r2SCAN+rVV10 run on pristine tungsten (110) substrate, surface W atom (bonded to H and 10 W, and to C of the adsorbate; level with the adsorbate-free surface's top heavy atom) beside intact adsorbed butanal, adsorption density 0.88 nm⁻² finished: bond length W-H = 2.08 Å, shortest bond length W-W = 2.64 Å, longest bond length W-W = 3.36 Å, bond length W-C (to the adsorbate) = 2.24 Å